Simulation summary

r²SCAN+D3(BJ) predicts that Nb₃Mo₁₃ [Pm3̄m] has a mean density of states in a window of roughly ±0.4 eV centred on EF of 0.468 states/eV per atom.

r2SCAN meta-GGA gives the Rh₂ZnGe (110) surface [P4/mmm] (4.2 Å thick layer) a calculated bandgap energy of 0.00 eV.

HSE06 hybrid DFT predicts that the point defect Cr_Ir⁰ in CrIrAl₂ [Fm3̄m] (vs. pure elements, 32 atoms/cell) (remark: doubtful: it includes the strain energy of another functional's geometry) has an energy of formation of 3.06 eV.

PBE0-1/3 predicts that the point defect Mg_In (next to 1 As and 3 Sb) in InAlAsSb [P3m1] (1 in every 8 substituted) (remark: doubtful) has a total spin magnetic moment of the cell of 0.000 μ_B and a maximum atom-resolved spin moment of 0.000 μ_B.

mTASK predicts that the point defect V_Mg⁰ (9-fold site) in BaMg₅Ga₂ [Immm] (32 atoms per supercell) has a mean density of states in a window of roughly ±0.4 eV centred on EF of 0.360 states/eV per atom.

GGA-PBEsol predicts that a neutral At vacancy in AgAt [F-43m] (32-atom cell) has a calculated energy separation between the highest filled and lowest empty states of 0.000 eV.

GGA-PBEsol gives the point defect Mg_Ti in Ti₂PdZn [I4/mmm] (1 in every 18 substituted) a mean density of states in a window of roughly ±0.4 eV centred on EF of 1.100 states/eV per atom.

GGA-PBEsol predicts that a neutral Se-on-Sn antisite (next to 5 S and 1 Se) in a sheet of Sn3S4Se2 (27-atom cell) has an ionization potential of 6.14 eV.